| Compound | Space group | Theory | Remark | Result |
|---|---|---|---|---|
| Li3SbO4 | P2/c | G0W0 with the Bethe-Salpeter equation (from r²SCAN) | - | energy of the lowest direct exciton by G0W0 and the Bethe-Salpeter equation 5.56 eV; binding energy of the lowest singlet exciton on G0W0's levels 0.77 eV |
| scheelite hafnium germanate | - | G0W0 with the Bethe-Salpeter equation (from r²SCAN) | - | energy of the lowest direct exciton by G0W0 and the Bethe-Salpeter equation 6.42 eV; theoretical binding energy of the exciton that the optical gap counts 0.55 eV |
| Rb2Sb2Te5 | P-1 | G0W0 with the Wannier-Mott model (from r²SCAN) | with the binding by the Wannier-Mott model | energy of the lowest direct exciton by G0W0 and the Bethe-Salpeter equation 1.07 eV |
| Y2MoO6 | I-42m, no. 121 | G0W0 with the Bethe-Salpeter equation (from r²SCAN) | - | energy of the lowest direct exciton by G0W0 and the Bethe-Salpeter equation 4.44 eV; theoretical binding energy of the exciton that the optical gap counts 1.63 eV |